1. La6ZnSb2 [P-62m]: r2SCAN+rVV10 N(EF) 0.59 per eV per atom
2. La3Pd2AgIn3 [P-62m]: r²SCAN N(EF) 0.58 per eV per atom
3. Y2MnAuC [P4/mmm]: r²SCAN N(EF) 0.37 per eV per atom
4. Y2MgRu5B2 [P4/mbm]: r²SCAN N(EF) 0.88 per eV per atom
5. FeRu4Ga3 [P4/mmm]: r²SCAN N(EF) 0.82 per eV per atom
6. UPuRuPd [F-43m]: r²SCAN N(EF) 0.48 per eV per atom
7. VRuRhZn [F-43m]: r²SCAN N(EF) 0.12 per eV per atom
8. Ni13Zn3 [Amm2]: r²SCAN N(EF) 1.02 per eV per atom
9. Zr2Al3C4 [P63/mmc]: r²SCAN N(EF) 0.10 per eV per atom
10. RhZn3 [P63/mmc]: r²SCAN N(EF) 0.36 per eV per atom
11. VSiTe [P4/nmm]: r2SCAN+rVV10 N(EF) 0.63 per eV per atom
12. La4Ge2Sb [I-42d]: r²SCAN N(EF) 0.84 per eV per atom
13. Sr2CaInO [P4/mmm]: r2SCAN+rVV10 N(EF) 0.41 per eV per atom
14. BaBi2 [C2/m]: r2SCAN+rVV10 N(EF) 0.47 per eV per atom
15. Ti5Ta2Nb [Fmm2]: r²SCAN N(EF) 1.20 per eV per atom
16. Bi2Ta6O19 [P63/mcm]: r²SCAN N(EF) 0.011 per eV per atom
17. BaFe2AmO5 [P4/mmm]: r2SCAN+U N(EF) 0.061 per eV per atom
18. LaPtAuSn2 [P21/m]: r²SCAN N(EF) 0.34 per eV per atom
19. Ti3Ta4Nb4 [C2/m]: r²SCAN N(EF) 1.45 per eV per atom
20. Pd5In2Bi [I4/mmm]: r²SCAN N(EF) 0.38 per eV per atom
21. La2Au4GaAl3 [P-4m2]: r²SCAN N(EF) 0.52 per eV per atom
22. Sr2Pd3Zn2 [C2/m]: r²SCAN N(EF) 0.40 per eV per atom
23. TaMnGe [P-62m]: r²SCAN N(EF) 0.40 per eV per atom
24. YSc2AuO [P4/mmm]: r²SCAN N(EF) 0.72 per eV per atom